Calculated properties

A sheet of PbSnO2 (space group P4mm) (2 layers) was studied in rev-vdW-DF2, where its average nearest-neighbor distance ⟨d_NN⟩ equals 2.278 Å, its separation of the outermost nuclei along the surface normal equals 7.481 Å and its average layer-to-layer distance equals 5.090 Å. Within PBEsol, a hexagonal germanium dioxide(0001) slab (thickness t = 5.7 Å) is found to have an average nearest-neighbor distance ⟨d_NN⟩ of 1.721 Å, an extent of the slab's atomic coordinates along the surface normal of 4.819 Å and a minimum nearest-neighbour distance of 1.656 Å. an Ir2 O8 Ti1 W1(010) slab (space group Immm) (thickness t = 9.7 Å) was studied in PBEsol, where its average nearest-neighbor distance ⟨d_NN⟩ equals 1.923 Å, its extent of the slab's atomic coordinates along the surface normal equals 9.028 Å and its minimum nearest-neighbour distance equals 1.800 Å. Within PBE, a Ni1 Pt1 Si2(010) slab (space group Pmn21) (thickness t = 10.8 Å) is found to have an average nearest-neighbor distance ⟨d_NN⟩ of 2.349 Å, an extent of the slab's atomic coordinates along the surface normal of 9.710 Å and a minimum nearest-neighbour distance of 2.299 Å. Within PBE, a Mo1 Ru1(11-20) slab (space group P-6m2) (thickness t = 8.3 Å) is found to have an average nearest-neighbor distance ⟨d_NN⟩ of 2.594 Å, an extent of the slab's atomic coordinates along the surface normal of 6.661 Å and a minimum nearest-neighbour distance of 2.556 Å. a titanium nitride(11-20) slab (space group P-6m2) (thickness t = 5.7 Å) was studied in PBEsol, where its average nearest-neighbor distance ⟨d_NN⟩ equals 1.983 Å, its extent of the slab's atomic coordinates along the surface normal equals 4.078 Å and its minimum nearest-neighbour distance equals 1.918 Å. Within PBE, a Bi1 O2 Rb1(001) slab (space group C2/c) (thickness t = 12.6 Å) is found to have an average nearest-neighbor distance ⟨d_NN⟩ of 2.285 Å, an extent of the slab's atomic coordinates along the surface normal of 10.48 Å and a minimum nearest-neighbour distance of 2.014 Å. a CuAu-type NiPt(110) slab (thickness t = 5.8 Å) was studied in PBE, where its average nearest-neighbor distance ⟨d_NN⟩ equals 2.598 Å, its extent of the slab's atomic coordinates along the surface normal equals 3.774 Å and its minimum nearest-neighbour distance equals 2.579 Å. Within PBE, an Ag1 Cu1 In1 Pd1(11-20) slab (space group P3m1) (thickness t = 4.6 Å) is found to have an average nearest-neighbor distance ⟨d_NN⟩ of 2.615 Å, an extent of the slab's atomic coordinates along the surface normal of 3.832 Å and a minimum nearest-neighbour distance of 2.414 Å. Within PBEsol, a Ca3 Cd1 O4(110) slab (space group P4/mmm) (thickness t = 11.9 Å) is found to have an average nearest-neighbor distance ⟨d_NN⟩ of 2.328 Å, an extent of the slab's atomic coordinates along the surface normal of 9.474 Å and a minimum nearest-neighbour distance of 2.316 Å. Within PBE+D3(BJ), a sheet of Pt2Se3Te (space group P3m1) (3 layers) is found to have an average nearest-neighbor distance ⟨d_NN⟩ of 2.567 Å, a separation of the outermost nuclei along the surface normal of 27.11 Å and an average layer-to-layer distance of 9.755 Å. a C1 N1 Zr2(110) slab (space group P4/mmm) (thickness t = 4.7 Å) was studied in PBE, where its average nearest-neighbor distance ⟨d_NN⟩ equals 2.230 Å, its extent of the slab's atomic coordinates along the surface normal equals 2.342 Å and its minimum nearest-neighbour distance equals 2.200 Å. a Ca2 F6 Sr1(10-10) slab (space group P-3m1) (thickness t = 13.6 Å) was studied in PBEsol, where its average nearest-neighbor distance ⟨d_NN⟩ equals 2.285 Å, its extent of the slab's atomic coordinates along the surface normal equals 12.73 Å and its minimum nearest-neighbour distance equals 2.081 Å. The (110) surface of fcc Ca (space group Fm-3m) (11.7 Å film) was studied in PBE, where its average nearest-neighbor distance ⟨d_NN⟩ equals 3.852 Å, its extent of the slab's atomic coordinates along the surface normal equals 9.650 Å and its minimum nearest-neighbour distance equals 3.834 Å. a Pd3 Ti2(001) slab (space group Cmcm) (thickness t = 4.6 Å) was studied in PBEsol, where its average nearest-neighbor distance ⟨d_NN⟩ equals 2.514 Å, its extent of the slab's atomic coordinates along the surface normal equals 2.242 Å and its minimum nearest-neighbour distance equals 2.502 Å. Within PBEsol, a Pd4 Se1(001) slab (space group P-421c) (thickness t = 8.5 Å) is found to have an average nearest-neighbor distance ⟨d_NN⟩ of 2.445 Å, an extent of the slab's atomic coordinates along the surface normal of 6.943 Å and a minimum nearest-neighbour distance of 2.419 Å. a calcium diantimonide(010) slab (space group P21/m) (thickness t = 6.4 Å) was studied in PBE, where its average nearest-neighbor distance ⟨d_NN⟩ equals 3.092 Å, its extent of the slab's atomic coordinates along the surface normal equals 4.583 Å and its minimum nearest-neighbour distance equals 2.860 Å. Within PBEsol, a N2 Nb1 V1(11-20) slab (space group P3m1) (thickness t = 7.7 Å) is found to have an average nearest-neighbor distance ⟨d_NN⟩ of 1.891 Å, an extent of the slab's atomic coordinates along the surface normal of 6.410 Å and a minimum nearest-neighbour distance of 1.817 Å. A (001) film of CdO (about 12 Å thick, with Mg for the outermost Cd) was studied in PBEsol, where its average nearest-neighbor distance ⟨d_NN⟩ equals 2.190 Å, its separation of the outermost nuclei along the surface normal equals 9.155 Å and its substituent–host nearest-neighbor distance in the film equals 2.052 Å. Within PBEsol, the (001) surface of AuIn2Sb2 (space group P2/c) (5.7 Å film) is found to have an average nearest-neighbor distance ⟨d_NN⟩ of 2.721 Å, an extent of the slab's atomic coordinates along the surface normal of 3.155 Å and a minimum nearest-neighbour distance of 2.678 Å. Within PBEsol, an In1 Pt1 Sn1(010) slab (space group Pmmn) (thickness t = 4.5 Å) is found to have an average nearest-neighbor distance ⟨d_NN⟩ of 2.700 Å, an extent of the slab's atomic coordinates along the surface normal of 2.589 Å and a minimum nearest-neighbour distance of 2.659 Å. a CrB-type yttrium monosilicide(100) slab (thickness t = 8.6 Å) was studied in PBE, where its average nearest-neighbor distance ⟨d_NN⟩ equals 2.697 Å, its extent of the slab's atomic coordinates along the surface normal equals 6.413 Å and its minimum nearest-neighbour distance equals 2.403 Å. a Ba2 Cu1 O3(001) slab (space group Immm) (thickness t = 6.5 Å) was studied in PBEsol, where its average nearest-neighbor distance ⟨d_NN⟩ equals 2.184 Å, its extent of the slab's atomic coordinates along the surface normal equals 3.806 Å and its minimum nearest-neighbour distance equals 1.896 Å. an Al1 Cu1 In1(110) slab (space group Fmmm) (thickness t = 6.6 Å) was studied in PBEsol, where its average nearest-neighbor distance ⟨d_NN⟩ equals 2.570 Å, its extent of the slab's atomic coordinates along the surface normal equals 6.000 Å and its minimum nearest-neighbour distance equals 2.502 Å. a Hf1 O6 Sr2 Zr1(100) slab (space group I4/m) (thickness t = 11.6 Å) was studied in PBE, where its average nearest-neighbor distance ⟨d_NN⟩ equals 2.131 Å, its extent of the slab's atomic coordinates along the surface normal equals 10.66 Å and its minimum nearest-neighbour distance equals 1.938 Å. Within PBEsol, a zinc-blende indium nitride(110) slab (thickness t = 3.5 Å) is found to have an average nearest-neighbor distance ⟨d_NN⟩ of 2.046 Å, an extent of the slab's atomic coordinates along the surface normal of 1.822 Å and a minimum nearest-neighbour distance of 2.046 Å. a C2 Si1 Zr1(010) slab (space group Pmc21) (thickness t = 18.7 Å) was studied in PBE, where its average nearest-neighbor distance ⟨d_NN⟩ equals 1.961 Å, its extent of the slab's atomic coordinates along the surface normal equals 16.48 Å and its minimum nearest-neighbour distance equals 1.869 Å. Within PBEsol, a Ca1 Ga1 N1(100) slab (space group P4/nmm) (thickness t = 5.3 Å) is found to have an average nearest-neighbor distance ⟨d_NN⟩ of 1.988 Å, an extent of the slab's atomic coordinates along the surface normal of 3.848 Å and a minimum nearest-neighbour distance of 1.799 Å. a L12-ordered CuAu3(111) slab (thickness t = 9.2 Å) was studied in PBEsol, where its average nearest-neighbor distance ⟨d_NN⟩ equals 2.744 Å, its extent of the slab's atomic coordinates along the surface normal equals 6.930 Å and its minimum nearest-neighbour distance equals 2.708 Å. Within PBE+D3(BJ), a 2D slab of Mo1 S1 Se1 (space group P63mc) (3 ML) is found to have an average nearest-neighbor distance ⟨d_NN⟩ of 2.445 Å, a separation of the outermost nuclei along the surface normal of 15.68 Å and an average layer-to-layer distance of 6.217 Å. Within PBEsol, the (010) surface of HfZrO4 (space group P21/m) (5.4 Å film) is found to have an average nearest-neighbor distance ⟨d_NN⟩ of 2.049 Å, an extent of the slab's atomic coordinates along the surface normal of 4.601 Å and a minimum nearest-neighbour distance of 1.959 Å. The (001) surface of IrRh2Al3 (space group C2/m) (12.6 Å film) was studied in PBEsol, where its average nearest-neighbor distance ⟨d_NN⟩ equals 2.531 Å, its extent of the slab's atomic coordinates along the surface normal equals 10.75 Å and its minimum nearest-neighbour distance equals 2.475 Å.